Simulation summary

1. amorphous oxide with a metal composition of In:Ga:Zn = 2:1:1, In atom (neighbours O at 2.09, 2.14, 2.17, 2.23, 2.26 and 2.33 Å; nearest metal In at 3.23 Å), defect-free, quenched sample 5: HSE06 ΔSCF on r2SCAN geometries (remark: not checked against measurements; a learned potential made the glass) In 3d core-level binding energy shift relative to the In average in the defect-free film 0.10 eV
2. single gas-phase pair of neutral Ge and Tc atoms, lowest electronic state found, relative to the separate atoms: scalar-relativistic CCSD(T) (remark: not checked against measurements) interaction energy at a separation of 1.8 Å 0.622 eV, interaction energy at a separation of 2 Å -1.954 eV
3. chlorine interstitial (Cl_i) in low-density amorphous InGaZnO4, density 4.75 g/cc, at a site where it rests at charge -1 as a chloride ion, with Cl bonded to In at 2.56 Å, In at 2.74 Å, Fermi level at the conduction band minimum, against ½Cl2: HSE06 (remark: a learned potential made the glass; not checked against measurements; one site in one model) energy required to form the defect in charge state -1 -1.88 eV
4. monolayer NbOBr2 in the NbOI2 structure, at -2% strain along the metal-oxygen chain axis with the other axis held, relaxed from a polar start: HSE06 on r2SCAN+rVV10 geometries (remark: not checked against measurements; it has no polar well) valence band maximum relative to the vacuum above (at X) -6.457 eV, conduction band edge at Y with respect to the vacuum level above the slab -4.701 eV